First-principles data

At the HSE06 on r2SCAN geometries level, a Ga atom (neighbours O at 1.85, 1.87 and 1.92 Å; H at 1.57 Å; nearest metal Zn at 3.04 Å; 1.57 Å from the defect) at an O vacancy holding two H (charge +2; as one H on metal and a hydroxyl; the missing O was bonded to 2 In and 1 Ga; nearest metals Ga at 1.8 Å, In at 2.4 Å, Zn at 2.9 Å, In at 3.0 Å and In at 3.7 Å) in InGaZnO₄ (amorphous, quench rate = 270 K/ps) (remark: such values missed their lab check; a learned potential made the glass) shows a C_Q(⁷¹Ga) of -28.7 MHz and an electric field gradient asymmetry parameter of 0.53.

According to r²SCAN, a Ga atom (bonded to 5 O; 3.65 Å from the defect) at an O vacancy holding one H (charge -1; as H on metal; the missing O was bonded to 1 Ga and 3 Zn; nearest metals Ga at 1.5 Å, Zn at 1.7 Å, Zn at 1.8 Å, Zn at 2.0 Å and Ga at 3.3 Å) in amorphous Ga-Zn oxide (Ga:Zn = 1:1) (remark: such values missed their lab check; a learned potential made the glass; metals trap two of the electrons, and in HSE06 such forms are almost never as stable as charge +1) has a C_Q(⁷¹Ga) of -25.5 MHz and an electric field gradient asymmetry parameter of 0.71.

At the LAK on r2SCAN geometries level, a Ga atom (bonded to 4 O; 3.25 Å from the defect) at interstitial H (charge +1; as a hydroxyl; nearest metals Zn at 2.4 Å, Zn at 2.5 Å, Ga at 2.6 Å, In at 2.7 Å and In at 2.8 Å) in amorphous In-Ga-Zn oxide (In:Ga:Zn = 4:2:3) (remark: such values missed their lab check; a learned potential made the glass; the sign means little, as η is near 1) shows a C_Q(⁷¹Ga) of -22.6 MHz.

At the HSE06 on r2SCAN geometries level, a Ga atom (bonded to 5 O; 3.77 Å from the defect) at an O vacancy holding one H (charge -1; as H on metal; the missing O was bonded to 2 In, 1 Ga and 1 Zn; nearest metals In at 2.0 Å, In at 2.2 Å, Ga at 2.2 Å, Zn at 2.3 Å and Ga at 3.5 Å) in amorphous In-Ga-Zn oxide (In:Ga:Zn = 1:3:2) (remark: such values missed their lab check; a learned potential made the glass; metals trap two of the electrons, and in HSE06 such forms are almost never as stable as charge +1) shows a C_Q(⁷¹Ga) of 23.5 MHz.

At the LAK on r2SCAN geometries level, a Ga atom (bonded to 4 O; 2.73 Å from the defect) at interstitial H (charge -1; as H on metal; nearest metals In at 1.9 Å, In at 2.0 Å, Zn at 2.5 Å, Ga at 2.7 Å and Zn at 3.1 Å) in amorphous In-Ga-Zn oxide (In:Ga:Zn = 2:2:1) (remark: such values missed their lab check; a learned potential made the glass; usually not the lowest form at this charge; includes a lasting rearrangement of the glass) shows a C_Q(⁷¹Ga) of 16.0 MHz.

At the r²SCAN level, a Ga atom (bonded to 5 O at 1.89 to 1.99 Å) in amorphous Ga₂O₃ (defect-free, quenched sample 3) (remark: such values missed their lab check; a learned potential made the glass) shows a C_Q(⁷¹Ga) of 29.8 MHz and an electric field gradient asymmetry parameter of 0.04.

According to LAK on r2SCAN geometries, a Ga atom (bonded to 5 O; 3.40 Å from the defect) at an O vacancy holding one H (charge +1; as H on metal; the missing O was bonded to 2 Ga and 1 Zn; nearest metals Ga at 1.9 Å, Ga at 2.0 Å, Ga at 3.2 Å, Ga at 3.3 Å and Zn at 3.5 Å) in amorphous gallium zinc oxide with an atomic Ga:Zn ratio of 5:1 (remark: such values missed their lab check; a learned potential made the glass) has a C_Q(⁷¹Ga) of 12.9 MHz.

According to HSE06 on r2SCAN geometries, a Ga atom (bonded to 4 O; 2.38 Å from the defect) at interstitial H (charge +1; as a hydroxyl; nearest metals Ga at 2.4 Å, In at 2.6 Å, In at 2.7 Å, In at 2.8 Å and In at 3.1 Å) in In-Ga-Zn oxide (amorphous, 2:1:3 metal atomic ratio) (remark: such values missed their lab check; a learned potential made the glass) has a C_Q(⁷¹Ga) of 12.7 MHz.

At the HSE06 on r2SCAN geometries level, a Ga atom (bonded to 4 O; to 5 O without the defect; 2.13 Å from the defect) at an O vacancy holding one H (charge +1; as H on metal; the missing O was bonded to 1 In, 2 Ga and 1 Zn; nearest metals Ga at 1.8 Å, Ga at 2.1 Å, In at 2.2 Å, Zn at 2.4 Å and Zn at 3.6 Å) in In-Ga-Zn oxide (amorphous, 1:2:1 metal atomic ratio) (remark: such values missed their lab check; a learned potential made the glass) shows a C_Q(⁷¹Ga) of 22.8 MHz.

At the HSE06 on r2SCAN geometries level, a Ga atom (bonded to 4 O; 3.54 Å from the defect) at an O vacancy holding one H (charge -1; as H on metal; the missing O was bonded to 3 Ga; nearest metals Ga at 1.5 Å, Ga at 1.6 Å, Ga at 2.1 Å, Ga at 2.7 Å and Ga at 3.4 Å) in In-Ga-Zn oxide (amorphous, 1:4:1 metal atomic ratio) (remark: such values missed their lab check; a learned potential made the glass; metals trap two of the electrons, and in HSE06 such forms are almost never as stable as charge +1) shows a C_Q(⁷¹Ga) of 17.6 MHz.

According to r²SCAN, a Ga atom (with a share of the trapped electrons; neighbours O at 1.83, 1.85 and 1.90 Å; nearest metal In at 2.64 Å; 2.47 Å from the defect) at an O vacancy holding one H (charge -1; as H on metal; the missing O was bonded to 2 In and 2 Zn; nearest metals Zn at 2.0 Å, In at 2.3 Å, In at 2.4 Å, Ga at 2.5 Å and Zn at 2.6 Å) in In-Ga-Zn oxide (amorphous, 3:1:1 metal atomic ratio) (remark: such values missed their lab check; a learned potential made the glass; it may ionize in a larger cell; metals trap two of the electrons, and in HSE06 such forms are almost never as stable as charge +1) has a C_Q(⁷¹Ga) of 16.6 MHz and an electric field gradient asymmetry parameter of 0.51.

At the r²SCAN level, a Ga atom (neighbours O at 1.89, 1.89, 1.93 and 1.97 Å; H at 1.65 Å; nearest metal Ga at 3.00 Å; 1.65 Å from the defect) at interstitial H (charge -1; as H on metal; nearest metals Ga at 1.7 Å, Ga at 2.2 Å, In at 2.3 Å, In at 2.9 Å and Ga at 3.1 Å) in amorphous indium gallium oxide with an atomic In:Ga ratio of 1:1 (remark: such values missed their lab check; a learned potential made the glass; usually not the lowest form at this charge; includes a lasting rearrangement of the glass) shows a C_Q(⁷¹Ga) of 23.4 MHz and an electric field gradient asymmetry parameter of 0.45.